Computed values

compound  system  functional  remark  ν̃_harm [1/cm]
α-cristobalite SiO2(101) surface with 4.9 single silanol groups per nm²  band of the rock of CH3 bonded to Si (mixed with the antisymmetric Si-C stretch of CH3 bonded to Si; the 3rd highest in wavenumber of 3 such; one mode per cell) at the reacting site after the step O-H* + SiMe3(OMe) → O-SiMe2(OMe)* + CH4, A_cell = 1.6 nm²  rev-vdW-DF2  such values missed their lab check in r2SCAN+rVV10; the product may have lower forms; less sure, as it couples to atoms that were held  678